DFT results

Within GGA-PBEsol, a Bi dopant on a Sn site in SnZnSeTe in #160 (1/7 substitution) is found to have a unit cell dimension a of 4.084 Å and an average nearest-neighbor distance at the 3-coordinate dopant site of 3.016 Å.